First-principles data

Q: What does PW91 give for Ba2LaSbO6 (C2/m) (at 3 GPa)?
A: The volume per atom is 16.3 A^3/atom.

Task: estimate the PBEsol result for Hf3Mo2WC3N3 (P31m) (-1% biaxial strain in the (0001) plane).
Answer: mean density of states in a window of roughly ±0.4 eV centred on EF 0.355 states/eV per atom, energy relative to the unstrained structure 5.077 meV/atom and average in-plane normal stress (+ tensile, − compressive) -7.346 GPa